[SevenNet-0 (machine-learned potential)] AgLaSn in P6_3/mmc: energy of formation = -0.64 eV/atom